DFT results

PBEsol on HSE06 geometries predicts that Hf on La's site next to N on O's site in hexagonal La2O3 in P-3m1 (charge +1, spin 1/2, on the O site with 6 La at a mean 2.73 Å, about C1 symmetry, nucleus: La with 7 O at 2.35 to 2.85 Å, 4.83 Å from the atom with the most spin) (remark: this charge is never the stable one; the isotropic part lacks core polarization) has an A_iso(¹³⁹La) of 12.1 MHz and a b(¹³⁹La) (A∥ = a_iso + 2b) of 2.80 MHz.